| Compound | Space group | System | Functional | Rigid decohesion energy at an opening of 1.05 Å [J/m2] | Rigid decohesion energy at an opening of 1.4 Å [J/m2] | Rigid decohesion energy at an opening of 1.9 Å [J/m2] | Rigid decohesion energy at an opening of 2.6 Å [J/m2] | Rigid decohesion energy at an opening of 3.6 Å [J/m2] | Decohesion energy for complete rigid separation [J/m2] |
|---|---|---|---|---|---|---|---|---|---|
| CuBe | Pm-3m | cleavage on the (100) plane, cut between atomic planes 1.34 Å apart, with Cu outermost on one side and Be on the other | r2SCAN | 2.153 | 2.835 | 3.495 | 3.998 | 4.259 | 4.345 |